- tetragonal (P42/nmc) Hf0.5Zr0.5O2 co-doped with La on 3.12% and Y on 3.12% of the cation sites, with compensating vacancies on 1.56% of the O sites, fully relaxed Hf15Zr15LaYO63 supercell, one special quasi-random structure: HSE06 on r2SCAN+rVV10 geometries (remark: the same calculation in r2SCAN+rVV10 missed its lab check; the tetragonal cell is distorted, and is tetragonal only on average) energy relative to the polar Pca21 phase 18.1 meV per formula unit
- bare Mo(110), C atom (in C8H13Pt; bonded to 3 H and Pt) of the adsorbed product of the step Pt(MeCp)Me3 → Pt(MeCp)Me2* + Me*, coverage 0.89 per nm²: r2SCAN ΔSCF on r2SCAN+rVV10 geometries (remark: not checked against measurements; the product may have lower forms; a charge-transfer final state, so the main line may lie higher) core-level C 1s binding-energy shift (relative to C bonded to 3 H and Pt in gaseous Pt(MeCp)Me3, after adding the adsorbate-free surface's work function) -1.25 eV, final-state (screening) part of the C 1s shift (relative to C bonded to 3 H and Pt in gaseous Pt(MeCp)Me3, after adding the adsorbate-free surface's work function) -2.08 eV
- gas-phase reaction MoCl5 + Si(OCH3)(OSiH3)3 → Mo(CH3O)Cl4 + SiCl(OSiH3)3, second reactant: a molecular model of a methoxy group; surface modeled: silica: PW6B95-D3(BJ)//ωB97X-D3(BJ) (remark: not checked against measurements) reaction enthalpy at 298 K -21.1 kJ/mol
- gas-phase dissociative electron attachment e⁻ + BH2(OSiMe3) → BH(OSiMe3)⁻ (rearranged) + H: PBE0-D3(BJ)//ωB97X-D3(BJ) (remark: not checked against measurements) thermochemical threshold energy at 0 K 2.87 eV
- SiH2F adsorbed on the Ni/Si termination of NiSi(111): rev-vdW-DF2 shortest bond from adsorbate Si to surface Si 2.35 Å, F-Si bond length within the adsorbate 1.62 Å, Si-H bond length within the adsorbate 1.49 Å
- gas-phase dissociative electron attachment e⁻ + Re(OMe) → Re + OCH3⁻: ωB97M-V//ωB97X-D3(BJ) (remark: not checked against measurements) thermochemical threshold energy at 0 K 1.28 eV
- amorphous In-Ga-O with In:Ga = 1:1, O atom (bonded to 1 In and 2 Ga at 1.81 to 2.30 Å), defect-free, melt-quenched sample 2: r2SCAN with semicore states (remark: such values missed their lab check; a learned potential made the glass) quadrupole coupling C_Q of ¹⁷O 6.24 MHz
- complex of an O vacancy and 2 substitutional La (replacing 2 neighboring Hf) close to the amorphous HfO2/amorphous In3GaZn2O8 interface, 0.1 Å into the a-HfO2 from interface 1: TASK (remark: one site in one model; a metastable level in HSE06; the same calculation in HSE06 missed its lab check) transition level above valence band of amorphous In3GaZn2O8 (+2/+1) 0.22 eV
- zinc-blende ZnSe (F-43m), Cr on Zn's site: r2SCAN unpaired electrons (charge +2) 2, unpaired electrons (charge +1) 3, unpaired electrons (charge 0) 4, unpaired electrons (charge -1) 5, local moment on the Cr atom (charge +2, in its PAW sphere) 2.51 μB, local moment on the Cr atom (charge +1, in its PAW sphere) 2.93 μB
- CH adlayer on the Si-terminated Mo5Si3 (110) facet, in-plane cell area 1.01 nm²: RPBE//rev-vdW-DF2 (remark: not checked against measurements; at best metastable in rev-vdW-DF2) mean formation energy per adsorbate (9.9 per nm², against CH4(g) and H2(g)) 1.76 eV, mean formation energy per adsorbate (11.9 per nm², against CH4(g) and H2(g)) 2.00 eV
- the gas-phase dissociation PtCl(CO)⁻ → Pt(CO) + Cl⁻: ωB97M-V//ωB97X-D3(BJ) (remark: not checked against measurements; includes a large, rough spin-orbit shift; unsure, as CCSD(T) disagrees) dissociation energy at 0 K 3.05 eV
- pristine (100) surface of TiN, H2 adsorbed on a full inhibitor layer of 3-hexyne (bound by hexyne → C6H9* + ½ H2; 2.8 per nm²), 1.78 nm² supercell, gas pressure 10 Pa: transition-state theory on optB88-vdW//r2SCAN+rVV10 (remark: r2SCAN+rVV10 missed its lab check on layers' densities and losses) log10 of the equilibrium fractional coverage by the intact molecule, ignoring reactions (250 °C) -9.0
- Zn(C2H5)(dmap) adsorbed on Ni(111), dmap: 1-dimethylamino-2-propoxide: rev-vdW-DF2 shortest bond from adsorbate Zn to surface Ni 2.45 Å, shortest bond from adsorbate O to surface Ni 1.96 Å, Zn-C bond length within the adsorbate 2.02 Å, longest C-C bond length within the adsorbate 1.53 Å, C-O bond length within the adsorbate 1.45 Å, Zn-N bond length within the adsorbate 2.25 Å
- zinc-blende SiC (3C, F-43m) with 3.7% B substitution on the Si sublattice (1.8×10²¹ dopants/cm³), without spin-orbit coupling, periodic arrangement of neutral dopant atoms, undoped bulk r2SCAN cell dimensions: TASK on r2SCAN geometries (remark: not checked against measurements) shift of the valence band edge on doping (aligned at the host's cores) 0.192 eV, spectral weight kept by the valence band edge 95 %, share of the valence band edge on B 1.9 %, shift of the conduction band edge on doping (aligned at the host's cores) 0.154 eV, spectral weight kept by the conduction band edge 100 %, share of the conduction band edge on B 0.7 %
- aqueous conversion of [Cu(NH3)3(H2O)2]²⁺ (square pyramidal, doublet) to [Cu(NH3)3(H2O)]²⁺ (square planar, doublet), reaction balanced with liquid water: ωB97M-V/SMD//B3LYP-D4 with no outer waters (remark: not checked against measurements) standard Gibbs energy change at 25 °C 7.9 kJ/mol
- reaction H2* → 2 H* on Al-terminated γ-TiAl(110): RPBE//rev-vdW-DF2 (remark: not checked against measurements) reaction energy (each species adsorbed separately) -0.81 eV
- gas-phase dissociative ionization e⁻ + ZnMe(vinyl) → ZnMe⁺ + C2H3 + 2 e⁻: ωB97M-V//ωB97X-D3(BJ) (remark: not checked against measurements) thermochemical threshold energy at 0 K 10.75 eV
- Si2N2O (Cmc21), O-on-N antisite, charge -2, spin 1/2, about C1 symmetry, nucleus: O with 2 Si at 1.61 to 1.71 Å, 3.65 Å from the atom with the most spin: HSE06 (remark: this charge is never the stable one) principal ¹⁷O hyperfine value (smallest in size) -46.8 MHz, principal ¹⁷O hyperfine value (middle in size) -47.1 MHz, principal ¹⁷O hyperfine value (largest in size) -54.7 MHz, core-polarization part of the isotropic ¹⁷O hyperfine coupling 0.88 MHz
- bare (111) face of copper, reaction Hf(NEtMe)4 → Hf(NEtMe)3* + NEtMe* (Hf(NEtMe)4 = tetrakis(ethylmethylamido)hafnium) at a full inhibitor layer of pyridine (bound by pyridine → C5H4N* + ½ H2; 4.7 per nm²), less one molecule per cell,, A = 1.48 nm² per cell: rev-vdW-DF2//r2SCAN+rVV10 (remark: not checked against measurements; from a constrained structure, not a true saddle) transition-state energy (relative to the separated reactants) 2.31 eV, activation barrier (from the adsorbed state) 3.20 eV, shift of the transition-state energy by the inhibitor (inhibited less uninhibited surface, each at its best site) 3.17 eV
- the aqueous cleavage of the Si-N bond of SiF3-N(SiH3)2 (a cluster model of silicon nitride) by water (helped by HF), 3 further explicit waters, etchant at 1 mol/L, associative path: ωB97M-V/C-PCM//B3LYP-D4 (remark: this method missed its lab check; the change with temperature is unreliable; a structure keeps a stray imaginary mode; ωB97M-V's Si-N barriers are far below those from measured etch rates) log10 of the Eyring rate per bond in s⁻¹ (80 °C, 1 mol/L of etchant) 2.4
- gaseous ReBr3, name: rhenium tribromide: ωB97M-V//ωB97X-D3(BJ) (remark: not checked against measurements) vertical ionization energy 8.66 eV, adiabatic ionization energy 8.11 eV, vertical electron affinity 2.62 eV, adiabatic electron affinity 2.70 eV, anion vertical detachment energy 3.16 eV
- bare (0001) face of ruthenium, reaction [C2H3O2]* + HfCp(OMe)3 → OMe* + [C2H3O2]Hf(C5H5)(OMe)2* (HfCp(OMe)3 = (cyclopentadienyl)trimethoxohafnium) at a full inhibitor layer of acetic acid (bound by AcOH → C2H3O2* + ½ H2; 7.6 per nm²), 1.57 nm² supercell, gas pressure 10 Pa: transition-state theory on r2SCAN+rVV10 (remark: not checked against measurements; from a constrained structure, not a true saddle; its electronic state is in doubt; with estimated vibrations) log10 of the prefactor of the reaction from the adsorbed state in s⁻¹ (250 °C) 9.1, log10 of the rate constant of the reaction from the adsorbed state in s⁻¹ (250 °C) -39.7
- cyclo[C(CH2CH3)(SiH3)CHCHCHCH] adsorbed on Si-terminated IrSi(011) (axes b < a < c): optB88-vdW//rev-vdW-DF2 (remark: the same calculation in rev-vdW-DF2 missed its lab check on binding energies) harmonic free energy of adsorption at 10 Pa (200 °C) -0.19 eV, harmonic free energy of adsorption at 10 Pa (300 °C) 0.11 eV, harmonic free energy of adsorption at 10 Pa (400 °C) 0.42 eV
- gaseous CrO2Br2⁺, doublet, rearranged, cation of: dibromodioxochromium: ωB97X-D3(BJ) zero-point energy 0.242 eV, lowest harmonic wavenumber 58 cm-1, highest harmonic wavenumber 1204 cm-1